DFT results

- Si dangling bond (backed by three N) near the interface of SiO2 on Si3N4 (model 2), at a depth of 2.4 Å in amorphous Si<sub>3</sub>N<sub>4</sub> from interface 2: TASK (remark: one site in one model; the same calculation in HSE06 missed its lab check) thermodynamic transition level ε(0/-1) relative to the valence band maximum of amorphous Si<sub>3</sub>N<sub>4</sub> 2.31 eV